At the GGA-PBEsol level, the band of the skeletal bend at O bonded to C and Hf (mixed with the skeletal bend at Hf bonded to two Cl and four O; one mode per cell) at the reacting site after the step O-HfCl3* + HCOOH → O-HfCl2(O2CH)* + HCl (earlier: HfCl4 binds at O-H and loses Cl as HCl) on hydroxylated (101) face of α-cristobalite SiO$_2$ with 4.9 OH nm⁻² present as single silanols (cell area 1.6 nm²) (remark: not checked against measurements; another conformer than in r2SCAN+rVV10; the product may have lower forms; rough, from few k-points) shows an absolute IR intensity A per cell (E ∥ surface, both directions summed) of 310 km/mol.
According to GGA-PBEsol, the band of the scissor of NH2 bonded to Si (3 modes per cell) at the reacting site after the step N-H* + Hf(NMe2)4 → N-Hf(NMe2)3* + HNMe2 on β-Si$_3$N$_4$(0001) with 6.0 NH$_2$/nm² and 6.0 NH/nm² (cell area 1.5 nm²) (remark: not checked against measurements; the product may have lower forms; rough, from few k-points) has an absolute IR intensity A per cell (E ∥ surface, both directions summed) of 41 km/mol.
According to GGA-PBEsol, the band of the antisymmetric Si-H stretch of SiH2 bonded to C and Si (one mode per cell) at the reacting site after the step Si2H6(g) → Si2H5* + H* (at the two atoms of one dimer (bare Si and bare C)) on clean Si(001)-(2×1) surface (cell area 2.4 nm²) (remark: not checked against measurements; the product may have lower forms) has an I$_{IR}$ per cell (E ⊥ surface) of 0.3 km/mol.